| Crystal | Symmetry | System | Theory | Remark | Result |
|---|---|---|---|---|---|
| Sc<sub>4</sub>Ag<sub>2</sub>ZnGa | #166 | - | hybrid DFT (HSE06) | - | density of states N(E) averaged over approximately E<sub>F</sub> ± 0.2 eV 0.500 states/eV per atom |
| Ti3FeN | Cmcm | - | r2SCAN+rVV10 | - | density of states N(E) averaged over approximately E<sub>F</sub> ± 0.2 eV 0.606 states/eV per atom |
| LaRhGe (110) | #109 | 4.6 Å film | DFT (r2SCAN) | - | density of states N(E) averaged over approximately E<sub>F</sub> ± 0.2 eV 0.866 states/eV per atom |
| InGa<sub>4</sub>Bi | #191 | - | PBEsol+D3 | doubtful | density of states N(E) averaged over approximately E<sub>F</sub> ± 0.2 eV 0.342 states/eV per atom |
| HfNi2Te3 | C2/m | (110) surface, 11.2 Å film | HSE12 | - | density of states N(E) averaged over approximately E<sub>F</sub> ± 0.2 eV 0.194 states/eV per atom |
| SrNiCu<sub>2</sub> | #160 | - | MS1 | - | density of states N(E) averaged over approximately E<sub>F</sub> ± 0.2 eV 0.450 states/eV per atom; ⟨v<sub>F</sub>⟩ 5.527 10⁵ m/s |
| L12 VPd<sub>3</sub> (111) | - | 8.9 Å film | DFT (LDA) | - | density of states N(E) averaged over approximately E<sub>F</sub> ± 0.2 eV 1.306 states/eV per atom; near-E<sub>F</sub> spin polarization 62.34 %; largest atomic spin magnetic moment 1.621 μ_B |
| HgSb<sub>2</sub> (110) | #141 | 6.2 Å film | hybrid DFT (HSE06) | doubtful | density of states N(E) averaged over approximately E<sub>F</sub> ± 0.2 eV 0.435 states/eV per atom |
| Hf<sub>2</sub>ZnSi (110) | #11 | 8.9 Å film | r2SCAN+SOC | - | density of states N(E) averaged over approximately E<sub>F</sub> ± 0.2 eV 0.650 states/eV per atom |
| HfPt<sub>2</sub>Si<sub>2</sub> | #139 | - | TASK | - | density of states N(E) averaged over approximately E<sub>F</sub> ± 0.2 eV 0.466 states/eV per atom |
| Ti6C5 | - | (110) film, about 9 Å thick | hybrid DFT (HSE06) | - | density of states N(E) averaged over approximately E<sub>F</sub> ± 0.2 eV 0.327 states/eV per atom |
| Ag<sub>7</sub>Cu<sub>3</sub> (110) | #123 | 8.1 Å film | DFT (r2SCAN) | - | density of states N(E) averaged over approximately E<sub>F</sub> ± 0.2 eV 0.250 states/eV per atom |
| ScPt<sub>2</sub>In | #123 | - | hybrid DFT (HSE06) | - | density of states N(E) averaged over approximately E<sub>F</sub> ± 0.2 eV 0.318 states/eV per atom; ⟨v<sub>F</sub>⟩ 7.786 10⁵ m/s |
| BaSr<sub>8</sub>Ca<sub>4</sub> | - | (100) surface slab, about 7 Å thick (on the ordered crystal's own axes), with Eu for the outermost Ca | hybrid DFT (HSE06) | - | density of states N(E) averaged over approximately E<sub>F</sub> ± 0.2 eV 0.809 states/eV per atom; near-E<sub>F</sub> spin polarization 10.28 %; largest atomic spin magnetic moment 7.207 μ_B |
| MgSc<sub>2</sub>Pt<sub>2</sub> (100) | #127 | 3.7 Å film | DFT (r2SCAN) | - | density of states N(E) averaged over approximately E<sub>F</sub> ± 0.2 eV 0.861 states/eV per atom |
| L12 TaCo<sub>3</sub> (311) | - | 5.4 Å film | hybrid DFT (HSE06) | - | density of states N(E) averaged over approximately E<sub>F</sub> ± 0.2 eV 0.211 states/eV per atom; near-E<sub>F</sub> spin polarization 11.60 %; largest atomic spin magnetic moment 2.021 μ_B |